[r²SCAN] Mg2Rh3Si (space group Cmmm): σ_abs/V for a small spherical nanoparticle in water at λ = 400–700 nm = 19 μm²/μm³, σ_abs/V for a small spherical nanoparticle in water at λ = 700–1350 nm = 6.0 μm²/μm³
[r²SCAN] Ti2IrGa (space group F-43m): σ_abs/V for a small spherical nanoparticle in water at λ = 400–700 nm = 8.3 μm²/μm³, σ_abs/V for a small spherical nanoparticle in water at λ = 700–1350 nm = 1.0 μm²/μm³
[r²SCAN+U] CrSnO2 (space group R-3m): σ_abs/V for a small spherical nanoparticle in water at λ = 400–700 nm = 41 μm²/μm³, σ_abs/V for a small spherical nanoparticle in water at λ = 700–1350 nm = 0.66 μm²/μm³
[r²SCAN] Y5AuSe4 (space group I4/m): σ_abs/V for a small spherical nanoparticle in water at λ = 400–700 nm = 29 μm²/μm³, σ_abs/V for a small spherical nanoparticle in water at λ = 700–1350 nm = 8.6 μm²/μm³
[r²SCAN+rVV10] La6As2P3Se (space group C2/m): σ_abs/V for a small spherical nanoparticle in water at λ = 400–700 nm = 9.9 μm²/μm³, σ_abs/V for a small spherical nanoparticle in water at λ = 700–1350 nm = 2.9 μm²/μm³
[r²SCAN] SrMgAu2Zn (space group I-4m2): σ_abs/V for a small spherical nanoparticle in water at λ = 400–700 nm = 25 μm²/μm³, σ_abs/V for a small spherical nanoparticle in water at λ = 700–1350 nm = 3.8 μm²/μm³
[r²SCAN] Nd2Tl (space group P6_3/mmc): σ_abs/V for a small spherical nanoparticle in water at λ = 400–700 nm = 16 μm²/μm³, σ_abs/V for a small spherical nanoparticle in water at λ = 700–1350 nm = 5.8 μm²/μm³
[r²SCAN] Sr2Pd3AgZn4 (space group P-4m2): σ_abs/V for a small spherical nanoparticle in water at λ = 400–700 nm = 30 μm²/μm³, σ_abs/V for a small spherical nanoparticle in water at λ = 700–1350 nm = 3.9 μm²/μm³
[r²SCAN] Mo5B2P (space group I4/mcm): σ_abs/V for a small spherical nanoparticle in water at λ = 400–700 nm = 16 μm²/μm³, σ_abs/V for a small spherical nanoparticle in water at λ = 700–1350 nm = 2.4 μm²/μm³
[r²SCAN] Ca2AgAu4Ge3 (space group P-4m2): σ_abs/V for a small spherical nanoparticle in water at λ = 400–700 nm = 21 μm²/μm³, σ_abs/V for a small spherical nanoparticle in water at λ = 700–1350 nm = 7.2 μm²/μm³
[r²SCAN] ordered Hf0.5Zr0.5TaSn (space group I4mm): σ_abs/V for a small spherical nanoparticle in water at λ = 400–700 nm = 15 μm²/μm³, σ_abs/V for a small spherical nanoparticle in water at λ = 700–1350 nm = 5.2 μm²/μm³
[r²SCAN] Sr2MgZn3 (space group Fmmm): σ_abs/V for a small spherical nanoparticle in water at λ = 400–700 nm = 41 μm²/μm³, σ_abs/V for a small spherical nanoparticle in water at λ = 700–1350 nm = 6.6 μm²/μm³